Simulation summary

With GGA-PBEsol, we obtain for NaNCO [R3m] (-2.4% equibiaxial strain in (0001)) a lattice constant a of 3.521 Å, a lattice constant c of 15.27 Å, a density of 1.976 g/cm³, a mean distance to the nearest neighbour of 1.506 Å, a shortest distance from Na to its first shell of neighbours of 2.412 Å and a longest distance from Na to its first shell of neighbours of 2.453 Å. As measured, unstrained NaNCO (F5_1 type, R3m) has a density of 1.937 g/cm³. As measured, unstrained NaNCO (R3m) has a = 3.576, c = 15.1 Å.

Calculations on Cu₄ZnCdSi₂S₄Se₄ [P1] (ε_[010] = -1%, uniaxial) with r2SCAN meta-GGA yield a lattice constant a of 6.566 Å, a lattice constant b of 6.565 Å, a lattice constant c of 7.785 Å, a density of 4.842 g/cm³, a mean distance to the nearest neighbour of 2.256 Å and a shortest distance from S to its first shell of neighbours of 2.136 Å.